Q: What does DD-RSH-CAM give for a $\mathrm{Sc_{Zn}}$ center in ordered Mg$_{0.25}$Zn$_{0.75}$Se (P$\bar{4}$3m) (an ordered alloy)?
A: The distance between Sc and its nearest neighbor Se in the +1 charge state is 2.56 Å and the displacement of Sc from the lattice site in charge state +1 is 0.01 Å.